Task: estimate the HSE06 result for SrLi2Pt in Cmcm.
Answer: lowest optical phonon at the zone centre (negative if imaginary) 39.04 cm⁻¹